We ran MS2 on CO2 [P4_2/mnm, tetragonal] (at 1.5 GPa) (remark: doubtful) and found that its direction-averaged hole mass m_h (harmonic mean) is 2.530 mₑ. When InLuSe2 [R-3m, rhombohedral] is calculated with r²SCAN, the direction-averaged hole mass m_h (harmonic mean) is 0.222 mₑ, the G_VRH is 24.46 GPa, the E_Hill is 61.32 GPa, the elastic stiffness c11 is 77.61 GPa and the elastic stiffness c12 is 19.94 GPa. We ran rSCAN on AlGaBP3 [Imm2, orthorhombic] and found that its direction-averaged hole mass m_h (harmonic mean) is 0.290 mₑ. We ran rev-vdW-DF2 on GaBN2 [P-6m2, hexagonal] (remark: doubtful) and found that its direction-averaged hole mass m_h (harmonic mean) is 0.516 mₑ. We ran LDA on C28H12F4N4O2S2 [P-1] (remark: doubtful: the gap is so narrow that the bands may be inverted) and found that its direction-averaged hole mass m_h (harmonic mean) is 1.936 mₑ. We ran mBJ on B1 ZnO (remark: doubtful) and found that its direction-averaged hole mass m_h (harmonic mean) is 0.943 mₑ. When ZnO (wurtzite, P63mc) is measured, the hole mass is 0.59 m_e (single value). We ran PBEsol on Mn2BaF6 [P-31m, trigonal] (using the SrMn2F6 cell parameters) (remark: doubtful) and found that its direction-averaged hole mass m_h (harmonic mean) is 6.531 mₑ. When SnSi5N8 [F-43m] is calculated with GLLB-SC (remark: doubtful), the direction-averaged hole mass m_h (harmonic mean) is 1.025 mₑ. We ran vdW-DF3-opt2 on ReLaRb2N4 [I-4, tetragonal] (remark: doubtful) and found that its direction-averaged hole mass m_h (harmonic mean) is 2.656 mₑ. When C6Cl6 [P2_1/c, monoclinic] is calculated with r2SCAN+D3(BJ), the direction-averaged hole mass m_h (harmonic mean) is 3.150 mₑ. When Mg2SrP2O8 [P-3, trigonal] is calculated with r²SCAN (remark: doubtful), the direction-averaged hole mass m_h (harmonic mean) is 4.843 mₑ. When AlBN2 [Pmm2, orthorhombic] (at 8 GPa) is calculated with r2SCAN+rVV10, the direction-averaged hole mass m_h (harmonic mean) is 1.213 mₑ. We ran r²SCAN on InAlS3 [R3m, rhombohedral] and found that its direction-averaged hole mass m_h (harmonic mean) is 0.706 mₑ. When Sn3MgO4 [I4mm, tetragonal] is calculated with rev-vdW-DF2, the direction-averaged hole mass m_h (harmonic mean) is 0.920 mₑ. We ran LDA on CdPb2S2Se [C2/m, monoclinic] (remark: doubtful: the gap is so narrow that the bands may be inverted) and found that its direction-averaged hole mass m_h (harmonic mean) is 0.202 mₑ. We ran vdW-DF-C09 on ZnAg2SiTe4 [I-4, tetragonal] and found that its direction-averaged hole mass m_h (harmonic mean) is 0.165 mₑ, its G_VRH is 13.42 GPa, its E_Hill is 37.23 GPa, its elastic stiffness c11 is 69.19 GPa and its elastic stiffness c12 is 49.21 GPa. We ran PBEsol on Hf2Zn2GeO8 [C2/m, monoclinic] (remark: doubtful) and found that its direction-averaged hole mass m_h (harmonic mean) is 1.952 mₑ. We ran HSE06 on α-quartz GeO2 (ε = -3% along [0001], all other strain components zero) (remark: doubtful) and found that its direction-averaged hole mass m_h (harmonic mean) is 3.356 mₑ. We ran LAK on KNbO3 [Pm-3m] (at 16 GPa) (remark: doubtful) and found that its direction-averaged hole mass m_h (harmonic mean) is 1.493 mₑ. When C3H6S [P2_1/c, monoclinic] (at 1.5 GPa) is calculated with mTASK (remark: doubtful), the direction-averaged hole mass m_h (harmonic mean) is 2.887 mₑ. We ran PBEsol on ordered K2Na0.5Li0.5BP2 [Cm, monoclinic] (at 2 GPa) and found that its direction-averaged hole mass m_h (harmonic mean) is 1.008 mₑ and its median photon energy hν for optical transitions is 4.034 eV. When HfSn4S8Se2 [P3m1] is calculated with r2SCAN+rVV10, the direction-averaged hole mass m_h (harmonic mean) is 0.337 mₑ. We ran PBEsol on K3SeO4F [I4/mcm, tetragonal] (shear strain of +0.75% between the [100] and [001] directions) (remark: doubtful) and found that its direction-averaged hole mass m_h (harmonic mean) is 2.942 mₑ. We ran PBEsol on ScGaAl2N4 [C2/m] and found that its direction-averaged hole mass m_h (harmonic mean) is 0.513 mₑ. We ran mTASK on KYbSe2 [P63/mmc] (remark: 4f levels left out) and found that its direction-averaged hole mass m_h (harmonic mean) is 0.601 mₑ. When Cd3BeS4 [I-42m, tetragonal] is calculated with TASK, the direction-averaged hole mass m_h (harmonic mean) is 0.499 mₑ. We ran PBEsol on Al5As3Se3 [Pmm2] (at 1 GPa) and found that its direction-averaged hole mass m_h (harmonic mean) is 0.812 mₑ. We ran LDA on BeIn2SiN4 [I-42m] and found that its direction-averaged hole mass m_h (harmonic mean) is 0.402 mₑ. When C12H16NiO2S8 [P-1] (at 4 GPa) is calculated with r2SCAN+D3(BJ), the direction-averaged hole mass m_h (harmonic mean) is 1.204 mₑ. We ran TASK on MnSrTeO6 [P312, trigonal] and found that its direction-averaged hole mass m_h (harmonic mean) is 2.870 mₑ and its maximum site-projected spin moment is 3.055 μ_B. We ran PBEsol on WCdZnCaO6 [R3, rhombohedral] and found that its direction-averaged hole mass m_h (harmonic mean) is 2.716 mₑ and its median photon energy hν for optical transitions is 6.366 eV. We ran LDA on RuPbO3 [P2_1/m, monoclinic] (at 4 GPa) (remark: doubtful) and found that its direction-averaged hole mass m_h (harmonic mean) is 1.573 mₑ.